With PBEsol Born charges, we obtain for the cell's unreacted Si-H bonds (7, held in place) around the step SiHCl3(g) → SiHCl2* + Cl* (at two bonded surface atoms (bare Si and bare Si)) on otherwise H-covered Si(110) (1.3 nm² cell) (remark: not checked against measurements; rough, from few k-points) a pre-reaction IR intensity summed over their stretching modes, with the field perpendicular to the surface of 54 km/mol.